A Ge atom (bonded to 1 Si at 2.40 Å and 2 Ge at 2.44 to 2.58 Å; 2.1 Å from the defect's centre; 6.4 Å into the Si0.5Ge0.5 from the interface) at a Si vacancy (charge 0; 4.9 Å into the Si0.5Ge0.5 from the interface) in a stack of pseudomorphic Si0.5Ge0.5 on Si(001) was studied in r²SCAN ΔSCF on HSE06 geometries (remark: atoms' shifts narrowly missed their lab check; one small model of the interface), where its core-level Ge 2p binding-energy shift (relative to the mean line inside the Si0.5Ge0.5 without the defect) equals -0.19 eV.
Within HSE06 ΔSCF on r²SCAN geometries, a vacancy of Ge next to interstitial F in diamond-cubic Ge (Fd-3m) (at the measured lattice, charge -3, atom: Ge with 4 Ge at 2.47 to 3.07 Å and 1 F at 2.67 Å, 2.0 Å from the defect) (remark: such values missed their lab check; one k-point can split like atoms by about 0.3 eV) is found to have a core-level Ge 2p binding-energy shift (relative to the perfect crystal) of -1.29 eV.